DFT results

## tetragonal InZr in No. 123
r²SCAN+rVV10 results
density: 7.89 g/cm3
energy relative to competing phases: -37 meV per atom
atomization energy per atom: 4.77 eV/atom
electronic DOS g(E$_F$): 0.57 per eV per atom